Calculated properties

Ba2FeLaO6 (space group No. 225) by PBEsol (remark: not the ground state) → magnetic moment 0.30 μB/atom
CaCr2O8Sr (100) surface (space group No. 119), 11.1 Å thick by SG4 (remark: doubtful: it includes the strain energy of another functional's geometry) → γ_surf 0.24 J/m²